[DD-r²SCAN] α-aluminum oxide in R-3c, hydrogen at an interstitial site complexed with a hafnium substitutional on aluminum, spin magnetic moments of 0 and 1 μB in charge states 0 and -1, respectively (remark: from an extrapolated curve; such barriers missed their lab check, and real ones can be far lower): ΔE_b for electron capture, q = 0 (classical, from potential energy curves along the configuration coordinate) = 0.03 eV
[HSE06] diamond cubic silicon, lithium at an interstitial site complexed with gold at a substitutional site, spin magnetic moments of 1 and 0 μB in charge states -1 and -2, respectively (remark: the carrier changes its orbital on the way; such barriers missed their lab check, and real ones can be far lower): ΔE_b for electron capture, q = -1 (classical, from potential energy curves along the configuration coordinate) = 0.02 eV, Marcus electron-capture barrier, q = -1 = 0.02 eV
[DD-r²SCAN] beta-Ga2O3 in C2/m, Al on Ga's site next to a vacancy of O, on the Ga site with 6 O neighbours at a mean 2.00 Å and the O site with 4 Ga neighbours at a mean 2.01 Å, net spin 0 μB at charge +2 and 1 μB at charge +1, in a metastable form at charge +1 (remark: one charge is never the lowest (negative U); it has rearranged away from the named sites; the pair isn't bound at some charges; from an extrapolated curve; such barriers missed their lab check, and real ones can be far lower): ΔE_b for electron capture, q = +2 (classical, from potential energy curves along the configuration coordinate) = 0.00 eV, Marcus electron-capture barrier, q = +2 = 0.01 eV
[r²SCAN] 4H-SiC in P63mc, As on Si's site next to P on C's site, on the hexagonal site of C and the quasi-cubic site of Si, net spin 0 μB at charge +2 and 1 μB at charge +1, in a metastable form at charge +2 (remark: the same atoms are lower as another defect; one charge is never the lowest (negative U); the pair isn't bound at some charges; such barriers missed their lab check, and real ones can be far lower): classical h⁺ capture barrier (CCD curve crossing, q_initial = +1) = 0.76 eV
[r²SCAN] zinc-blende gallium arsenide, osmium substitutional on gallium, spin magnetic moments of 1 and 2 μB in charge states 0 and -1, respectively (remark: the spin is unsure; one charge would lose its carrier to a band; such barriers missed their lab check, and real ones can be far lower): ΔE_b for electron capture, q = 0 (classical, from potential energy curves along the configuration coordinate) = 0.11 eV, Marcus electron-capture barrier, q = 0 = 0.11 eV, Marcus hole-capture barrier, q = -1 = 1.64 eV
[DD-r²SCAN] anatase (titanium dioxide), nitrogen substitutional on oxygen, M_tot = 1 μ_B at q = +2, M_tot = 0 μ_B at q = +1, metastable state at q = +1 (remark: one charge is never the lowest (negative U); it has rearranged away from the named sites; a lower electronic state was found; one vibration describes it poorly; such barriers missed their lab check, and real ones can be far lower): ΔE_b for electron capture, q = +2 (classical, from potential energy curves along the configuration coordinate) = 0.04 eV, Marcus electron-capture barrier, q = +2 = 0.03 eV
[HSE06] bixbyite In2O3 in Ia-3, Se on O's site, net spin 0 μB at charge +4 and 1 μB at charge +3 (remark: it has rearranged away from the named sites; one charge is never the lowest (negative U); the host also self-traps holes; such barriers missed their lab check, and real ones can be far lower): classical h⁺ capture barrier (CCD curve crossing, q_initial = +3) = 0.00 eV
[HISS] w-aluminum nitride, tungsten substitutional on aluminum, spin magnetic moments of 3 and 4 μB in charge states 0 and -1, respectively (remark: the spin is unsure; such barriers missed their lab check, and real ones can be far lower): ΔE_b for electron capture, q = 0 (classical, from potential energy curves along the configuration coordinate) = 0.43 eV, Marcus electron-capture barrier, q = 0 = 0.15 eV
[HISS] monoclinic hafnia, hydrogen at an interstitial site complexed with a sulfur substitutional on oxygen, O sublattice position coordinated by 3 Hf atoms, mean separation 2.08 Å, total spin magnetization 1 μB (charge state +2), 0 μB (charge state +1) (remark: it has rearranged away from the named sites; one charge is never the lowest (negative U); such barriers missed their lab check, and real ones can be far lower): ΔE_b for electron capture, q = +2 (classical, from potential energy curves along the configuration coordinate) = 1.31 eV, Marcus electron-capture barrier, q = +2 = 2.00 eV
[DD-r²SCAN] wurtzite zinc oxide in P6₃mc, zinc vacancy complexed with a gallium substitutional on zinc, spin magnetic moments of 2 and 1 μB in charge states +1 and 0, respectively (remark: the carrier changes its orbital on the way; from an extrapolated curve; such barriers missed their lab check, and real ones can be far lower): ΔE_b for electron capture, q = +1 (classical, from potential energy curves along the configuration coordinate) = 0.47 eV, classical h⁺ capture barrier (CCD curve crossing, q_initial = 0) = 0.01 eV
[DD-r²SCAN] low quartz (silica), oxygen vacancy complexed with an aluminum substitutional on silicon, spin magnetic moments of 1 and 0 μB in charge states 0 and -1, respectively (remark: one charge is never the lowest (negative U); such barriers missed their lab check, and real ones can be far lower): ΔE_b for electron capture, q = 0 (classical, from potential energy curves along the configuration coordinate) = 0.96 eV, Marcus electron-capture barrier, q = 0 = 1.04 eV, Marcus hole-capture barrier, q = -1 = 1.28 eV
[r²SCAN] MgO in Fm-3m, N on O's site, net spin 1 μB at charge +2 and 2 μB at charge +1 (remark: one charge is never the lowest (negative U); a lower electronic state was found; one vibration describes it poorly; one charge would lose its carrier to a band; from an extrapolated curve; such barriers missed their lab check, and real ones can be far lower): ΔE_b for electron capture, q = +2 (classical, from potential energy curves along the configuration coordinate) = 0.17 eV, classical h⁺ capture barrier (CCD curve crossing, q_initial = +1) = 1.60 eV